* an isolated pair of neutral S and Lu atoms, lowest electronic state found, classical scattering by the repulsive part of the potential, S striking Lu at rest, by laboratory energy: scalar-relativistic r2SCAN (remark: not checked against measurements) nuclear stopping cross section (at 118 eV) 123 eV Å², nuclear stopping cross section (at 355 eV) 229 eV Å², nuclear stopping cross section (at 1183 eV) 401 eV Å², nuclear stopping cross section (at 3550 eV) 620 eV Å²
* an isolated pair of neutral Rh and Os atoms, lowest electronic state found, classical scattering by the repulsive part of the potential, Os striking Rh at rest, by laboratory energy: scalar-relativistic r2SCAN (remark: not checked against measurements) nuclear stopping cross section (at 285 eV) 625 eV Å², nuclear stopping cross section (at 855 eV) 1290 eV Å², nuclear stopping cross section (at 2849 eV) 2580 eV Å², nuclear stopping cross section (at 8546 eV) 4400 eV Å²
* pair of neutral O and Ba atoms in vacuum, stationary O atom bombarded by Ba at the stated lab energy, classical treatment, repulsive wall only, lowest state found: scalar-relativistic r2SCAN (remark: not checked against measurements) nuclear stopping cross section (at 958 eV) 553 eV Å², nuclear stopping cross section (at 2875 eV) 1030 eV Å², nuclear stopping cross section (at 9583 eV) 1680 eV Å², nuclear stopping cross section (at 28750 eV) 2310 eV Å²
* pair of neutral P and Bi atoms in vacuum, stationary P atom bombarded by Bi at the stated lab energy, classical treatment, repulsive wall only, lowest state found: scalar-relativistic r2SCAN (remark: not checked against measurements) nuclear stopping cross section (at 775 eV) 787 eV Å², nuclear stopping cross section (at 2324 eV) 1440 eV Å², nuclear stopping cross section (at 7747 eV) 2550 eV Å², nuclear stopping cross section (at 23241 eV) 3840 eV Å²
* an isolated pair of neutral Ar and Fe atoms, lowest electronic state found, classical scattering by the repulsive part of the potential, Ar striking Fe at rest, by laboratory energy: scalar-relativistic r2SCAN (remark: not checked against measurements) nuclear stopping cross section (at 172 eV) 259 eV Å², nuclear stopping cross section (at 515 eV) 452 eV Å², nuclear stopping cross section (at 1715 eV) 792 eV Å², nuclear stopping cross section (at 5146 eV) 1120 eV Å²
* pair of neutral Ge and Zr atoms in vacuum, stationary Ge atom bombarded by Zr at the stated lab energy, classical treatment, repulsive wall only, lowest state found: scalar-relativistic r2SCAN (remark: not checked against measurements) nuclear stopping cross section (at 226 eV) 488 eV Å², nuclear stopping cross section (at 677 eV) 899 eV Å², nuclear stopping cross section (at 2256 eV) 1610 eV Å², nuclear stopping cross section (at 6768 eV) 2590 eV Å²
* pair of neutral Be and Ga atoms in vacuum, stationary Ga atom bombarded by Be at the stated lab energy, classical treatment, repulsive wall only, lowest state found: scalar-relativistic r2SCAN (remark: not checked against measurements) nuclear stopping cross section (at 113 eV) 42.7 eV Å², nuclear stopping cross section (at 339 eV) 67.3 eV Å², nuclear stopping cross section (at 1129 eV) 93.8 eV Å², nuclear stopping cross section (at 3388 eV) 110 eV Å²
* an isolated pair of neutral Ti and Os atoms, lowest electronic state found, classical scattering by the repulsive part of the potential, Ti striking Os at rest, by laboratory energy: scalar-relativistic r2SCAN (remark: not checked against measurements) nuclear stopping cross section (at 125 eV) 156 eV Å², nuclear stopping cross section (at 375 eV) 313 eV Å², nuclear stopping cross section (at 1252 eV) 607 eV Å², nuclear stopping cross section (at 3755 eV) 983 eV Å²
* pair of neutral K and Ge atoms in vacuum, stationary K atom bombarded by Ge at the stated lab energy, classical treatment, repulsive wall only, lowest state found: scalar-relativistic r2SCAN (remark: not checked against measurements) nuclear stopping cross section (at 286 eV) 495 eV Å², nuclear stopping cross section (at 857 eV) 851 eV Å², nuclear stopping cross section (at 2858 eV) 1400 eV Å², nuclear stopping cross section (at 8573 eV) 2070 eV Å²
* an isolated pair of neutral Ti and Ni atoms, lowest electronic state found, classical scattering by the repulsive part of the potential, Ti striking Ni at rest, by laboratory energy: scalar-relativistic r2SCAN (remark: not checked against measurements) nuclear stopping cross section (at 182 eV) 268 eV Å², nuclear stopping cross section (at 545 eV) 497 eV Å², nuclear stopping cross section (at 1816 eV) 904 eV Å², nuclear stopping cross section (at 5447 eV) 1400 eV Å²
* pair of neutral Sn and Xe atoms in vacuum, stationary Sn atom bombarded by Xe at the stated lab energy, classical treatment, repulsive wall only, lowest state found: scalar-relativistic r2SCAN (remark: not checked against measurements) nuclear stopping cross section (at 211 eV) 636 eV Å², nuclear stopping cross section (at 632 eV) 1190 eV Å², nuclear stopping cross section (at 2106 eV) 2240 eV Å², nuclear stopping cross section (at 6318 eV) 3580 eV Å²
* pair of neutral Br and Pb atoms in vacuum, stationary Br atom bombarded by Pb at the stated lab energy, classical treatment, repulsive wall only, lowest state found: scalar-relativistic r2SCAN (remark: not checked against measurements) nuclear stopping cross section (at 359 eV) 775 eV Å², nuclear stopping cross section (at 1078 eV) 1490 eV Å², nuclear stopping cross section (at 3593 eV) 2820 eV Å², nuclear stopping cross section (at 10779 eV) 4610 eV Å²